Simulation summary

Ta2Ti6Si5Ge3 (space group Pm), Zr incorporated on the Ta sublattice (next to 3 Ge, 5 Si, 2 Ta and 2 Ti), on 1 of 4 sublattice sites by r²SCAN -> substitution energy -0.71 eV
NaTiAlTaO6 (space group R3) by PBEsol -> transverse speed of sound in a polycrystal 3.602 km/s, elastic Debye temperature 528.7 K
CaAu10Ag2 (space group P-1), Mg incorporated on the Ag sublattice, on 1 of 4 sublattice sites by r²SCAN -> substitution energy -1.25 eV
SiS2, Ga incorporated on the Si sublattice in a sheet, 11.1% Ga doping by r²SCAN -> height between the outermost atoms 2.691 Å, mean distance from the doped site to its 6 nearest neighbours 2.419 Å, change in area per atom 0.645 %
Ru2CoAl3 (space group P-3m1), (11-20) surface, 10.4 Å film by r²SCAN (remark: doubtful) -> mean distance to the nearest neighbour 2.514 Å, distance between the film's outermost nuclei 8.403 Å, shortest distance between two atoms 2.481 Å
Na4HgP2 (11-20) (space group R-3m), 5.0 Å slab by PBEsol -> ionization energy 3.00 eV
La4YAu5 (110) (space group P4/mmm), 10.4 Å slab by HSE06 -> work function 2.98 eV
HfZr3WC5 (space group R3m), neutral vacancy on the C sublattice (site 4 of 5), 30-atom supercell by HSE06 -> density of states within about 0.4 eV of the Fermi level 0.152 states/eV per atom
CoCu8 (110) (space group I4/mmm), 10.6 Å slab by EAM (force field) -> surface energy 1.53 J/m²
AgGeSeS2 (space group C2/m), nanosheet, 2 layers thick by r²SCAN+D3(BJ) -> density of states within about 0.2 eV of the Fermi level 0.596 states/eV per atom
Hf2RuGe2 (space group P4/mbm), neutral vacancy on the Hf sublattice, 30-atom host supercell, chemical potentials taken from the elemental phases by LDA (remark: doubtful: it includes the strain energy of another functional's geometry) -> formation energy 3.12 eV
Ti6Bi2N (space group P-3m1), neutral O interstitial defect, 27-atom host supercell, chemical potentials taken from the elemental phases by LDA (remark: doubtful: it includes the strain energy of another functional's geometry) -> formation energy -5.02 eV
Sc4TiN4 (space group I4/m) by WC -> density of states within about 0.2 eV of the Fermi level 0.383 states/eV per atom
BaAuNiSn2 (100) (space group P4/nmm), 7.0 Å slab by SCAN+rVV10 -> work function 3.56 eV
Zr4InGeN2 (space group P-6m2) by vdW-DF-cx -> density of states within about 0.4 eV of the Fermi level 0.450 states/eV per atom
CdHg4ZnS6 (010) (space group Cm), 18.4 Å slab by LDA -> ionization energy 5.91 eV
β-MoSi2, Pb incorporated on the Si sublattice, on 1 of 18 sublattice sites by LDA -> computed gap between filled and empty levels 0.000 eV
Ga3Al3N4P2 (space group P-4m2) by HSE06 -> computed widest gap near the Fermi level 1.295 eV, computed gap between filled and empty levels 1.295 eV
Cu5Si2S7 (space group P1), Ga incorporated on the Si sublattice, on 1 of 4 sublattice sites by PET-OMAD-S (machine-learned potential) -> substitution energy 0.26 eV
Sc3RhCu2 (space group P-3m1) by HSE06 (remark: doubtful: it includes the strain energy of another functional's geometry) -> formation energy -0.60 eV per atom
Be3Zn3SiGe5As12 (space group C2) by PET-MAD-S 1.6 (machine-learned potential) -> shear modulus (Hill average) 45.72 GPa, Young's modulus (Hill average) 112.2 GPa, highest zone-centre vibration of the computed cell 511.7 cm⁻¹, energy of mixing from BeZnSi2As4 and BeZnGe2As4 in the C2 structure 0.104 meV/atom, Poisson's ratio (Hill average) 0.227, longitudinal speed of sound in a polycrystal 5.105 km/s
Mg4SnSiO8 (space group C2/m), neutral Si self-interstitial, 28-atom host supercell, chemical potentials taken from the elemental phases by SCAN (remark: doubtful: it includes the strain energy of another functional's geometry) -> formation energy 4.57 eV
TiPdNiGa (space group F-43m), neutral Ni-on-Ti antisite, 32-atom cell, from the pure elements by r²SCAN -> formation energy 1.58 eV
LaZr8 (001) (space group I4/mmm), 6.8 Å slab by HSE06 (remark: doubtful: it includes the strain energy of another functional's geometry) -> surface energy 1.35 J/m²